Computed values

Within r²SCAN on HSE06 geometries, F(O)-In(Hf) in m-hafnium oxide (charge -1, spin 1/2, on the O site with 3 Hf at a mean 2.08 Å, about C1 symmetry, nucleus: O with 3 Hf at 2.10 to 2.16 Å and 1 In at 2.33 Å, 2.33 Å from the atom with the most spin) (remark: this charge is never the stable one) is found to have a quadrupole coupling eQVzz/h of ¹⁷O of -0.55 MHz and a net spin on the atom (in its Voronoi cell) of 0.068 electrons.